DFT results

formula  symmetry  system  method  result
Cu6Pd  R-3m  -  DFT-HSE06  density of states within about 0.4 eV of the Fermi level 0.225 states/eV per atom
Ca2N  R-3m  C substituting for N, 1 in 16  DFT (LDA)  density of states within about 0.4 eV of the Fermi level 0.342 states/eV per atom
Sc8N5  R-3m  neutral point defect V_Sc (site 1 of 4), 52-atom host supercell  DFT-PBEsol  density of states within about 0.4 eV of the Fermi level 0.489 states/eV per atom
V3W5  Im-3m  -  MS0  density of states within about 0.4 eV of the Fermi level 0.608 states/eV per atom
Ru7B3  P63mc  point defect O_B, 1 in every 12 substituted  DFT-HSE06  density of states within about 0.4 eV of the Fermi level 0.601 states/eV per atom
CuPt7Ca2P3  I-4m2  neutral point defect H_i, 26-atom host supercell  rev-vdW-DF2  density of states within about 0.4 eV of the Fermi level 0.443 states/eV per atom
AlFe4W  F-43m  point defect Sn_Al, 1 in every 4 substituted  DFT-PBEsol  density of states within about 0.4 eV of the Fermi level 1.004 states/eV per atom; spin polarisation near the Fermi level -14.11 %; largest spin moment on one atom 1.578 μB
In2MgP2  P63/mmc  point defect Sn_P, 1 in every 16 substituted  DFT-r2SCAN  density of states within about 0.4 eV of the Fermi level 0.117 states/eV per atom
ZnIr3Ru2  P4/mmm  -  DFT-r2SCAN  density of states within about 0.4 eV of the Fermi level 0.744 states/eV per atom
Zn2AgSc  Fm-3m  neutral point defect V_Ag, 32-atom host supercell  r2SCAN-L  density of states within about 0.4 eV of the Fermi level 0.455 states/eV per atom
Co5MnPdFe2  Cm  -  DFT-HSE06  density of states within about 0.4 eV of the Fermi level 0.326 states/eV per atom; spin polarisation near the Fermi level -36.07 %; largest spin moment on one atom 3.725 μB
Al3Ga4CuLa2  C222  point defect Fe_Al (5-fold site), 1 in every 9 substituted  DFT-HSE06  density of states within about 0.4 eV of the Fermi level 0.225 states/eV per atom; spin polarisation near the Fermi level -1.12 %; net spin moment of the cell 2.792 μB; largest spin moment on one atom 2.896 μB
AlV2N  P63/mmc  -  DFT-r2SCAN  density of states within about 0.4 eV of the Fermi level 0.697 states/eV per atom
Sn3CaBa4O12  Im-3m  neutral point defect Ca_Sn, 40-atom host supercell  DFT-PBEsol  density of states within about 0.4 eV of the Fermi level 0.821 states/eV per atom
InPd2SrSi  P4/nmm  -  r2SCAN-L  density of states within about 0.4 eV of the Fermi level 0.532 states/eV per atom
Al7MgBa2  P-4m2  -  HSEsol+SOC  density of states within about 0.4 eV of the Fermi level 0.237 states/eV per atom
Mg6ZnGa  Amm2  -  r2SCAN+D4  density of states within about 0.4 eV of the Fermi level 0.324 states/eV per atom
V2Mo2S5Te3  P3m1  point defect Bi_Te (site 1 of 3), 1 in every 9 substituted  rVV10  density of states within about 0.4 eV of the Fermi level 0.456 states/eV per atom; spin polarisation near the Fermi level -19.25 %; net spin moment of the cell 4.497 μB; largest spin moment on one atom 0.703 μB
nickel carbide  R-3c  -  rVV10  density of states within about 0.4 eV of the Fermi level 0.628 states/eV per atom
Rb₂KNiF₆  Fm3̄m, no. 225  neutral Rb antisite on the K site, 40-atom host supercell  DFT-PBEsol  density of states within about 0.4 eV of the Fermi level 0.268 states/eV per atom; spin polarisation near the Fermi level 91.67 %; net spin moment of the cell 4 μB; largest spin moment on one atom 0.901 μB
Mg4Au5Cu  P4/mmm  Mn substituting for Mg (14-fold site), 25% Mn  LDA+SOC  density of states within about 0.4 eV of the Fermi level 0.368 states/eV per atom; net spin moment of the cell 4.043 μB; largest spin moment on one atom 3.741 μB; largest orbital moment on one atom, in size 0.021 μB
Au4AgBa2Sb3  P-4m2  -  DFT-r2SCAN  density of states within about 0.4 eV of the Fermi level 0.302 states/eV per atom
Co2RhNb8Sb4  I-42m  -  OFR2  density of states within about 0.4 eV of the Fermi level 0.782 states/eV per atom
Pt5SSe9  P3m1  -  DFT-r2SCAN  density of states within about 0.4 eV of the Fermi level 0.203 states/eV per atom
AlIrW6  Pm-3  point defect Sn_Al, 1 in every 4 substituted  SCAN  density of states within about 0.4 eV of the Fermi level 0.697 states/eV per atom
CaAu6Si2  P4/mmm  neutral Si-on-Au antisite (8-fold site), 36-atom cell  MS1  density of states within about 0.4 eV of the Fermi level 0.303 states/eV per atom
SnPdLu  P31m  -  DFT-HSE06  density of states within about 0.4 eV of the Fermi level 0.328 states/eV per atom
Pd4HfSc3  R-3m  point defect Zr_Hf, 1 in every 4 substituted  DFT-HSE06  density of states within about 0.4 eV of the Fermi level 0.534 states/eV per atom
Pd6MnNiS8  P2/m  -  BEEF-vdW  density of states within about 0.4 eV of the Fermi level 0.292 states/eV per atom; spin polarisation near the Fermi level -20.45 %; largest spin moment on one atom 3.724 μB
La2AgAu3Sn4  P-4m2  -  optPBE-vdW  density of states within about 0.4 eV of the Fermi level 0.405 states/eV per atom
TiSn3S7Te  P3m1  Se substituting for S (site 2 of 7), 1 in 21  DFT (LDA)  density of states within about 0.4 eV of the Fermi level 0.321 states/eV per atom
Mg2RhGa  P63/mmc  neutral Ga-on-Rh antisite, 32-atom cell  DFT-HSE06  density of states within about 0.4 eV of the Fermi level 0.360 states/eV per atom